First-principles data

formula; symmetry; system; measured; theory; theoretical energy band gap [eV]
AlB2-type CaSi₂; -; under 2.5 GPa pressure; CaSi2 (Cc type, tetragonal) at ambient pressure: band gap = 0 eV (a metal, no gap); HSE06; 0.00
ordered ZnSnAs₁.₅Sb₀.₅; C2, No. 5; (001) biaxial strain, ε∥ = -2.4%, ε⊥ = 0; -; r²SCAN; 0.28